Calculated properties

formula	case	functional	remark	common logarithm of the rate constant of the back reaction in s⁻¹ per site, at 300 °C and unit coverages
reaction HCOOH* → HCO* + OH* on Ru(10-15) precovered with 0.6 cymene per nm²	1.69 nm² cell, cymene: p-cymene	harmonic transition-state theory on RPBE//rev-vdW-DF2	the search may have missed a lower arrangement of the layer	1.0
the reaction Al(CH3)Br* → Al(CH3)* + Br* on Mo(110)	-	harmonic transition-state theory on RPBE//rev-vdW-DF2	-	9.1
reaction Ti(cyclo[CCHCHCHCH])* → Ti* + cyclo[CCHCHCHCH]* on Si-terminated C54-TiSi2(111) precovered with 2.2 Ti(Cp) per nm²	lateral cell area: 1.82 nm²	harmonic transition-state theory on rev-vdW-DF2	this method missed its lab check on clean surfaces' barriers; the program warned about an electronic state; only an estimate, as no saddle converged	9.8
the reaction CNH* → CN* + H* on Si-terminated hexagonal MoSi2(10-11)	-	harmonic transition-state theory on r2SCAN+rVV10//rev-vdW-DF2	the same calculation in rev-vdW-DF2 missed its lab check on barriers; the surface itself rearranges	1.0